{"compound": "Fd3̄m Ti₂C (100) on Pm3̄m BaZrO₃ (100)", "method": "r2SCAN+rVV10 with HSE06 band edges", "remark": "this method failed a lab check: a barrier's change between two metals on one substrate", "electron barrier [eV]": 0.665, "hole barrier [eV]": 4.01}
{"compound": "interface of InₓGa₁₋ₓSb (x = 0.375) with AlAs₁₋ₓSbₓ (x = 0.875) grown on In₀.₁₂₅Al₀.₈₇₅Sb(001)", "method": "HSE06 with spin–orbit coupling", "electron barrier from the first layer into the second [eV]": 0.568, "hole barrier from the first layer into the second [eV]": 0.484, "computed first layer's gap [eV]": 0.283, "computed second layer's gap [eV]": 1.34}
{"compound": "Fm3̄m KF (100)/F4̄3m SiC (110) stack", "method": "r2SCAN+rVV10 with HSE06 band edges", "valence offset (film less substrate) [eV]": -4.07, "conduction offset (film less substrate) [eV]": 2.11}
{"compound": "P3̄m1 MgCl₂ (0001) deposited on P4̄2₁m AgYTe₂ (100)", "method": "r2SCAN+rVV10", "work of separation [J/m²]": 0.115, "shortest distance across [Å]": 3.54, "interface dipole [eV]": -0.0170}
{"compound": "Fm-3m Cu(110) on Pnma LaYO3(001)", "method": "r2SCAN+rVV10 with HSE06 band edges", "remark": "this method failed a lab check: a barrier's change between two metals on one substrate", "electron barrier [eV]": 2.82, "hole barrier [eV]": 3.53}
{"compound": "CdIn₃GeN₅", "space_group": "P2₁", "method": "derived from HSE06 and from an estimate of the branch point (r2SCAN)", "shifted height of the branch point above the conduction-band bottom [eV]": 0.66}
{"compound": "Pmmn Ag3Sn(100) on Fm-3m MgS(100)", "method": "r2SCAN+rVV10", "remark": "this method failed a lab check: work of separation", "work of separation [J/m²]": 0.499}
{"compound": "Hf₄Os₃Zn", "space_group": "R3̄m", "system": "partner: sapphire(0001)", "method": "DFT-r2SCAN", "work of adhesion to sapphire(0001) by r2SCAN [J/m²]": 3.12}
{"compound": "Fm3̄m NaI (100) deposited on Pnma BaSi₂O₅ (100)", "method": "r2SCAN+rVV10", "work of separation [J/m²]": 0.394, "shortest distance across [Å]": 2.34, "interface dipole [eV]": 2.62}
{"compound": "P4₁2₁2 SiO₂ (101)/I4̄2d AgGaS₂ (110) stack", "method": "r2SCAN+rVV10 with HSE06 band edges", "valence offset (film less substrate) [eV]": -2.86, "conduction offset (film less substrate) [eV]": 2.42}
{"compound": "SrHfO3/SrZr0.5Hf0.5O3 on SrZr0.5Hf0.5O3(001)", "method": "a dielectric-dependent hybrid with spin–orbit coupling", "remark": "this method failed a lab check: barrier for electrons", "electron barrier from the first layer into the second [eV]": -0.287}
{"compound": "Al0.625Ga0.375N/AlN on In0.0625Al0.9375N(10−10)", "method": "HSE06 with spin–orbit coupling", "electron barrier from the first layer into the second [eV]": 0.548, "computed first layer's gap [eV]": 4.64, "computed second layer's gap [eV]": 5.55}
{"compound": "Fm3̄m Ac (111) deposited on Fm3̄m SrF₂ (111)", "method": "r2SCAN+rVV10", "remark": "this method failed a lab check: work of separation", "work of separation [J/m²]": 0.766}
{"compound": "Pm3̄m BaSnO₃ (110)/P6₃/mmc AgAlO₂ (101̄0) stack", "method": "r2SCAN+rVV10 with HSE06 band edges", "valence offset (film less substrate) [eV]": -1.85, "conduction offset (film less substrate) [eV]": -2.14}
{"compound": "Fm3̄m NaBr (110)/P2₁/c As₂S₃ (010) stack", "method": "r2SCAN+rVV10 with HSE06 band edges", "valence offset (film less substrate) [eV]": -0.447, "conduction offset (film less substrate) [eV]": 2.19}
{"compound": "1L PtSe₂ supported on Td-WTe₂", "method": "r2SCAN+rVV10", "unrelaxed work of separation [J/m²]": 0.257, "spacing [Å]": 3.41, "work function of the contact [eV]": 4.69, "change of vacuum level on adding the sheet [eV]": 0.200}